DFT results

## HfF4(100), ligand transfer F* + Zn(CH3)2 → CH3* + ZnF(CH3), which hands CH3 to a top Hf atom (originally bonded to 6 F), 1.52 nm² cell
r²SCAN+rVV10 results
remark: the saddle covers only part of the step; the saddle may be that of another motion
C-Hf distance at the transition state (a bond that the reaction forms): 2.41 Å
Zn-F distance at the transition state (a bond that the reaction forms): 2.11 Å
Zn-C distance at the transition state (a bond that the reaction breaks): 2.08 Å
F-Hf distance at the transition state (a bond that the reaction breaks): 1.96 Å
lower bound on the transition state's imaginary frequency: 26 cm-1